First-principles data

formula; symmetry; system; method; remark; result
Cl/GaN(0001) at θ = 0.75 Cl per surface Ga; -; "surface N atom (bonded to 4 Ga; 2.8 Å below the surface's top heavy atom; one of 12 alike)"; HSE06 ΔSCF on r2SCAN+rVV10 geometries; "its lab check passed, but had no case like this; the slab has an unscreened polarization field"; N 1s BE (vs. E_vac, one-point calibration to experiment) 403.58 eV
gaseous RuF6⁺; -; quartet, cation of: ruthenium hexafluoride; ωB97X-D3(BJ); "a ground state's spin is unsure; the ion may have a lower form"; "zero-point vibrational energy (ZPVE) 0.370 eV; lowest harmonic wavenumber ν̃_min 50 cm-1; largest harmonic wavenumber 843 cm-1"
isolated neutral Na–Na atom pair; -; lowest state found, E(AB) − E(A) − E(B); scalar-relativistic LDA; not checked against measurements; "potential energy of interaction with the atoms 0.1 Å apart 9145.1 eV; potential energy of interaction with the atoms 0.125 Å apart 6420.1 eV; potential energy of interaction with the atoms 0.15 Å apart 4747.1 eV; potential energy of interaction with the atoms 0.2 Å apart 2865.2 eV; potential energy of interaction with the atoms 0.25 Å apart 1847.7 eV; potential energy of interaction with the atoms 0.3 Å apart 1228.7 eV"
hydroxylated α-cristobalite SiO2(101) (single silanols, 4.9 OH/nm²); -; "surface O atom (bonded to H and Si, and to Hf of the adsorbate; level with the adsorbate-free surface's top heavy atom) beside the adsorbed product of the step Hf-O-H* + AlMe3 → Hf-O-AlMe2* + CH4 (earlier: HfCl4 binds at O-H and loses Cl as HCl, then H2O replaces the grafted group's Cl with OH, releasing HCl (three times)), surface concentration Γ = 0.61 nm⁻²"; PBEsol ΔSCF on r2SCAN+rVV10 geometries; "its lab check passed, but had no case like this; the product may have lower forms"; "O 1s binding energy (referenced to the vacuum level of the adsorbate-free surface, calibrated to one measured line) 539.86 eV; O 1s chemical shift referenced to the substrate's own O 1s line 1.92 eV"
the gas-phase reaction TaF5(SMe2) → TaF5 + Me2S; -; -; ωB97M-V//PBE0-D3(BJ); not checked against measurements; "bond dissociation enthalpy, ΔH_298 96.6 kJ/mol; ΔG_rxn at 298 K and 1 bar 50 kJ/mol; ΔG_rxn at 500 K and 1 bar 18 kJ/mol; ΔG_rxn at 700 K and 1 bar -14 kJ/mol"
vanadium- and nitrogen-doped TiO2 anatase (1 V in place of titanium and 1 N in place of oxygen in 8 formula units); -; single-domain Cm phase, lowest-energy configuration sampled, clamped at its stress-free lattice, 0 K, parent anatase axes ordered a ≤ b; DFT (PBEsol); the same calculation in r2SCAN+rVV10 missed its lab check; "average static permittivity ⟨εs⟩ 49.3; zero-frequency relative permittivity along a 56.5; b-axis static dielectric constant 60.6; static permittivity parallel to the c axis 30.8"
4H-SiC; -; complex of an O interstitial and Al incorporated on the Si sublattice (O_i–Al_Si), 4H polytype, charge 0, spin 1/2, on the quasi-cubic site of Si, about Cs symmetry, nucleus: C with 1 O at 1.37 Å, 2 Si at 1.82 Å and 1 Al at 2.36 Å, with the most spin; hybrid DFT (HSE06); -; "¹³C Fermi contact term a 78.3 MHz; dipolar part of the ¹³C hyperfine interaction, (A∥ − A_iso)/2 66.6 MHz; site spin magnetisation (Voronoi-cell integration) 0.661 electrons; l = 0 projected spin population in the atom's PAW sphere 0.023 electrons; p-projected spin magnetization within the atom's PAW sphere 0.356 electrons"
rutile TiO2/SiO2 (001) superlattice; -; 1 and 3 cation planes in turn, stress-free, space group Cmmm; r2SCAN+rVV10; not checked against measurements; "Si effective coordination number 6; max. Si displacement from ideal site 0.03 Å; max. O displacement from ideal site 0.10 Å"
first transition structure for hydrolytic Si–N bond scission aided by H3PO4 in Si(OH)3-NH2 (a molecular model of silicon nitride) in aqueous medium; -; "3 further explicit waters, etchant at 1 mol/L, associative path; at this point: Si-O forms"; ωB97M-V/SMD//B3LYP-D4; -; "Si–N(leaving group) Wiberg bond index 0.55; IAO charge on the central Si atom 1.91 e; IAO atomic charge on the departing N atom -0.78 e; Si-O WBO (bond being formed) 0.08"
amorphous indium-zinc oxide (1:2 In:Zn); -; "O atom (bonded to 1 In and 3 Zn; 3.10 Å from the defect) at interstitial H (charge -1; as a hydroxyl; nearest metals Zn at 2.4 Å, In at 2.4 Å, In at 2.8 Å, Zn at 3.0 Å and In at 3.0 Å)"; DFT (r2SCAN); "such values missed their lab check; a learned potential made the glass; it may ionize in a larger cell; metals trap two of the electrons, and in HSE06 such forms are almost never as stable as charge +1"; "¹⁷O quadrupolar coupling constant C_Q -3.54 MHz; ηQ 0.19"
diamond cubic Si; Fd-3m; Ti on Si's site; hybrid DFT (HSE06); this method missed its lab check; only stable charge state 0.00 e
amorphous InGaZnO4; -; O atom (bonded to 2 In and 1 Ga at 1.83 to 2.18 Å), defect-free, quenched sample 6; DFT (r2SCAN); "such values missed their lab check; a learned potential made the glass"; "¹⁷O quadrupolar coupling constant C_Q 5.43 MHz; ηQ 0.35"